Calculated properties

[LC-ωPBE] three-coordinated Si defect (2 × Si, 1 × O neighbors) near the interface of Si(001) with HfSiO4, 0.6 Å into the Si from interface 2, the lower (001) face of Si against HfSiO4, total charge 0, reaction: Si• + HF → Si-F + H (remark: one path at one site in one model; the released atom ends up bonded, not free; an end point may not be fully relaxed; more than one step, with one saddle converged; not checked against measurements): backward barrier = 2.22 eV
[ωB97X-D3(BJ)] gaseous Zn(OMe)⁻, singlet, anion of: methoxozinc: internuclear separation R(Zn–O) = 1.993 Å
[r²SCAN-D4//ωB97X-D3(BJ)] reaction SnH(CH=CH2)(g) + e⁻ → SnH⁻(g) + C2H3(g) (remark: not checked against measurements): thermodynamic threshold energy at 0 K = 1.21 eV
[r²SCAN-D4//ωB97X-D3(BJ)] gas-phase dissociative electron attachment e⁻ + Zn(SMe) → Zn + SMe⁻ (remark: not checked against measurements): thermodynamic threshold energy at 0 K = -0.59 eV
[ωB97M-V/SMD//B3LYP-D4] the fourth intermediate in the aqueous cleavage of the Si-N bond of Si(NH2)3-N(CH3)2 (a cluster model of SiCN) by water (helped by H3PO4), 3 further explicit waters, etchant at 1 mol/L, associative path; at this point: adduct: Wiberg bond order between the central Si and the leaving N = 0.47, net atomic charge of the silicon centre from intrinsic atomic orbitals = 1.74 e, charge of the departing N atom in the intrinsic atomic orbital basis = -0.48 e, bond order (Wiberg) of the new Si–O linkage = 0.79
[PBEsol + harmonic transition-state theory on rescaled r²SCAN geometries and vibrations] NbC (space group Fm-3m), H migration by the interstitial mechanism, no tunneling, under 1 bar of H2, as if the solution stayed dilute and no compound formed (remark: not checked against measurements; the defect's cell may have distorted, which slightly raises its energy; the barrier differs much at the rougher settings that chose the path): log10 permeability in atoms/(m·s) at 100 °C = -10.6, log10 permeability in atoms/(m·s) at 400 °C = 2.8, log10 permeability in atoms/(m·s) at 800 °C = 9.2
[r²SCAN+rVV10//rev-vdW-DF2] an adlayer of ZrCp on Si-terminated ZrSi2(021) (axes c < a < b), 1.53 nm² cell (remark: not checked against measurements; at best metastable in rev-vdW-DF2; a forced packing, past saturation): adlayer formation energy per adsorbate at 6.6/nm², with bulk Zr, gaseous CH4 and gaseous H2 as reference states = 5.57 eV
[DFT-HSE06] polar orthorhombic (Pca21) Hf0.5Zr0.5O2 with Pb on 9.38% of the cation sites and compensating vacancies on 4.69% of the O sites, stress-free, one quasi-random Zr15Hf14Pb3O61 cell: average low-frequency dielectric constant at constant strain = 26.5, ε11^S (static, a = long axis) = 22.6, constant-strain static dielectric constant, b-axis component = 25.2, εc at fixed strain (static, polar axis) = 31.6
[LAK ΔSCF on r²SCAN geometries] amorphous Ga-Zn-O with Ga:Zn = 5:1, Ga atom (with a share of the trapped electrons; neighbours O at 1.83, 1.93 and 1.94 Å; nearest metal Ga at 2.58 Å; 1.51 Å from the defect) at an O vacancy (charge 0; the missing O was bonded to 3 Ga; nearest metals Ga at 1.4 Å, Ga at 1.5 Å, Ga at 2.1 Å, Ga at 3.2 Å and Ga at 3.3 Å) (remark: not checked against measurements; a learned potential made the glass): Ga 2p core-level binding energy shift relative to the Ga average in the defect-free film = -0.50 eV
[r²SCAN+rVV10] isolated Al2O3(001) slab of 6 cation layers built from the θ phase (C2/m), indexed with a = 11.8 Å, b = 2.9 Å, c = 5.6 Å, (2×1) slab, each surface with 2 adsorbed NH3 per 34 Å² (remark: not checked against measurements): avg. cation Bader charge, cation layer no. 1 from surface, avg. of both faces = 2.50 e, avg. cation Bader charge, cation layer no. 2 from surface, avg. of both faces = 2.50 e, avg. cation Bader charge, cation layer no. 3 from surface, avg. of both faces = 2.50 e
[r²SCAN ΔSCF] Mo(110)/a-Al2O3/Mo(110) stack with 6.2 extra O atoms per nm², O atom (bonded to 1 Nb at 2.04 Å and 3 Mo at 2.09 to 2.16 Å; bonded to the added Nb; 1.3 Å outside the electrode's outer plane) at Nb on Al's site (2.1 Å into the amorphous Al2O3 from the electrode's outer plane) in a stack (remark: atoms' shifts narrowly missed their lab check; one small model of the interface; the stack has a lower, rebuilt form; the shift's zero is unsure by a few tenths of an eV): O 1s core-level shift (CLS) referenced to the average binding energy 3 to 5.5 Å from the metal in amorphous Al2O3 with the defect absent = -0.91 eV
[DFT-HSE06] zinc-blende gallium arsenide (space group F-43m, No. 216), Fe replacing Ga (remark: this method missed its lab check on levels): ZPL energy for electron capture by the 0 charge state = 0.98 eV
[a mean-field microkinetic model on optB88-vdW//rev-vdW-DF2 (worse than guessing on published processes)] molybdenum thermal ALD on the Mo(110) surface by alternating Mo(CO)6 and N2O pulses, doses: 10 Pa for 2 s then 100 Pa for 10 s, with 5 s purges (remark: this model missed its lab check; the model has no sink for the precursor's carbon, so any that stays limits growth; saturation is unsure, as dense layers rebuild the surface; unlimited, CVD-like growth from an endless supply of gas, with solid MoO2 favoured): net per-cycle Mo growth at 200 °C = 580 atoms/nm²
[DFT-HSE06] w-aluminum nitride, Li replacing Al, ground-state configuration in each charge state (remark: not checked against measurements): lowest eigenvalue of the elastic dipole tensor in charge state -1, with the Fermi level at the VBM (positive for lattice expansion) = -4.4 eV, intermediate principal value of the elastic dipole tensor (positive = expansive) for charge state -1, Fermi level at the VBM = 10.4 eV, elastic dipole tensor, max. principal value (q = -1, EF at VBM, > 0 for expansion) = 10.4 eV
[DFT-r2SCAN] Ga2O3 in the amorphous phase, O atom (bonded to 3 Ga; 3.30 Å from the defect) at interstitial H (charge +1; as a hydroxyl; nearest metals Ga at 2.5 Å, Ga at 2.7 Å, Ga at 2.8 Å, Ga at 2.8 Å and Ga at 2.8 Å) (remark: such values missed their lab check; a learned potential made the glass): electric quadrupole coupling constant C_Q of the O-17 nucleus = 4.04 MHz, asymmetry parameter of the nuclear quadrupole interaction = 0.68
[r²SCAN+rVV10] short-circuited ZrB2(0001)/AlN(0001)/ZrB2(0001) capacitor with a wurtzite film and Zr-terminated electrodes, AlB2-structure ZrB2 strained onto a film of 8 cation planes, atomically abrupt contacts, single-domain state, plane numbering follows the polarization direction (remark: not checked against measurements): PDOS of cation plane 7 at the Fermi level = 0.0020 per eV per cation, PDOS of cation plane 8 at the Fermi level = 0.0062 per eV per cation
[r²SCAN-D4//ωB97X-D3(BJ)] VO⁻ formation by electron attachment to gas-phase V(O)H with loss of a neutral hydrogen atom (remark: not checked against measurements): thermodynamic threshold energy at 0 K = 1.54 eV
[detailed balance with unit sticking on optB88-vdW//rev-vdW-DF2] SiO(ads) on Al3Ti(110) with Al termination (remark: the same calculation in rev-vdW-DF2 missed its lab check on binding energies; some starts fell apart, so it may be short-lived): lg(k_des/s⁻¹) at T = 200 °C = -10.0, lg(k_des/s⁻¹) at T = 300 °C = -5.4, lg(k_des/s⁻¹) at T = 400 °C = -2.2
[r²SCAN + a Boltzmann size-effect model] hcp Ru (space group P63/mmc), (0001) top surface, current along [11-20], single crystal with fully diffuse surfaces (remark: not checked against measurements): line resistivity at 295 K (5 nm CD, aspect ratio 1) = 14.7 uOhm cm, line resistivity at 295 K (10 nm CD, aspect ratio 1) = 11.1 uOhm cm, line resistivity at 295 K (20 nm CD, aspect ratio 1) = 9.09 uOhm cm
[r²SCAN+rVV10] one Ru atom on free-standing single-layer trigonal-prismatic (1H) MoS2 with one top-face S vacancy, at 4% biaxial tensile strain, adsorption minimum, atom coming from beneath the sheet (remark: this method missed its lab check): height above the mid-plane of the sheet = -2.02 Å
[RPBE//rev-vdW-DF2] dissociation of adsorbed CF2O into adsorbed CFO and F on Ir(211) (remark: not checked against measurements): ΔE_rxn (species adsorbed separately) = -1.10 eV
[DFT-r2SCAN] amorphous In-Zn-O with In:Zn = 1:5, Zn atom (neighbours O at 1.94, 1.95, 1.96 and 2.09 Å; nearest metal Zn at 2.91 Å; 2.46 Å from the defect) at interstitial H (charge +1; as a hydroxyl; nearest metals Zn at 2.4 Å, Zn at 2.5 Å, Zn at 2.5 Å, Zn at 2.6 Å and Zn at 2.7 Å) (remark: such values missed their lab check; a learned potential made the glass; includes a lasting rearrangement of the glass): ⁶⁷Zn NQCC (C_Q) = 17.2 MHz, asymmetry parameter of the nuclear quadrupole interaction = 0.14
[DFT (LDA)] HfO2:Al (Pca2₁, 6.25% cation-site substitution, 1.56% of O sites vacant for charge balance), epitaxially strained to the (111) plane of the polar phase at 0% biaxial strain, in its own lowest-energy orientation, single Hf30Al2O63 SQS (remark: not checked against measurements): smallest pseudocubic lattice constant = 4.961 Å, pseudocubic lattice parameter bpc, with apc ≤ bpc ≤ cpc = 4.976 Å, longest pseudocubic lattice constant = 5.167 Å
[scalar-relativistic r²SCAN] B + F system (two neutral atoms in free space), lowest-energy state found, separate α and β spatial orbitals: 2M_S at R = 0.25 Å = 2, 2M_S at R = 0.3 Å = 2, 2M_S at R = 0.35 Å = 2, 2M_S at R = 0.45 Å = 0.00, 2M_S at R = 0.5 Å = 0.00, 2M_S at R = 0.6 Å = 0.00
[optB88-vdW//rev-vdW-DF2] CN/W(110) adsorption system (remark: the same calculation in rev-vdW-DF2 missed its lab check): formation energy E_f with respect to gaseous CH4, NH3 and H2 = 0.31 eV
[r²SCAN+rVV10 on rev-vdW-DF2 geometries] unmodified cobalt (0001), ordered monolayer of the amine C8H19N (R-NH2 → RNH2*, R = octyl), Γ = 5.44 molecules nm⁻², 2/cell (remark: not checked against measurements; uncertain by about 0.2 μB): spin moment change Δms of the FM slab on coating = -0.1 μB per molecule
[LC-ωPBE-D3(BJ)/SMD//B3LYP-D4] aqueous cleavage of the Si-Si bond of SiH2-SiH2 in the ring SiH2(SiH2)5 (a cluster model of amorphous silicon) by water, pure water, 3 explicit water molecules added, via the associative pathway (remark: this method missed its lab check): Gibbs free energy of the reactant complex relative to the separated reactants at 25 °C = 20.9 kJ/mol, Gibbs energy change from the separated reactants to the first intermediate (adduct) at 25 °C = 122.6 kJ/mol, Gibbs energy change from the separated reactants to transition state 2 (Si–Si bond scission) at 25 °C = 139.6 kJ/mol, ΔG(IM2) relative to isolated reactants (bond cleaved, new group on central atom, T = 25 °C) = 123.1 kJ/mol, ΔG(separated reactants → product complex) at 25 °C = -27.5 kJ/mol
[PBE0-D3(BJ)//ωB97X-D3(BJ)] gas-phase ion-pair formation e⁻ + GaMe2(NHtBu) → GaMe(NHtBu)⁺ + CH3⁻ + e⁻ (remark: not checked against measurements): thermodynamic threshold energy at 0 K = 9.04 eV
[DFT-PBEsol] Al (space group Fm-3m), Re on Al's site (remark: this method missed its lab check): one third of the trace of the isotropic elastic dipole tensor, Tr(P)/3 (positive if the defect expands the lattice) = -4.5 eV
[ωB97M-V//ωB97X-D3(BJ)] dissociation of an isolated WF5(OH) molecule into WF4(OH) and F⁻ upon capture of a free electron (remark: not checked against measurements): thermodynamic threshold energy at 0 K = 1.35 eV
[DD-r²SCAN] germanium-I, P–P defect pair (P_Ge–P_Ge), ground-state configuration in each charge state (remark: the pair may not be bound): lowest eigenvalue of the elastic dipole tensor in charge state +1, with the Fermi level at the VBM (positive for lattice expansion) = -5.0 eV, intermediate principal value of the elastic dipole tensor (positive = expansive) for charge state +1, Fermi level at the VBM = -5.0 eV, elastic dipole tensor, max. principal value (q = +1, EF at VBM, > 0 for expansion) = 5.8 eV
[transition-state theory on rev-vdW-DF2//r²SCAN+rVV10] OH-terminated amorphous HfO2 (6.7 OH nm⁻²), reaction C4H10O3P* + H2O → BuPO3H2 + OH* at a full inhibitor layer of butylphosphonic acid (bound by BuPO3H2 + OH* → PC4H10O3* + H2O; 3.3 per nm²), 10 Pa gas pressure, 1.19 nm² cell (remark: r2SCAN+rVV10 missed its lab check on layers' densities and losses; one patch of a glass that a learned potential made; the saddle may be that of another motion): decadic logarithm of the reverse reaction rate constant, k in s⁻¹, at 250 °C = 11.7, log10 of the reaction probability per impingement at T = 250 °C = -14.0